- NaSr2Pd3Zn2 (Cmcm): r2SCAN magnetization M 0.00 μB/atom
- tetragonal LaCuSb<sub>2</sub> (#129): r2SCAN+rVV10 mass density 7.48 g/cc, E<sub>compound</sub> − E<sub>competing</sub> phases -15 meV atom⁻¹, energy of cohesion 4.33 eV per atom, DOS at E<sub>F</sub> 0.35 per eV per atom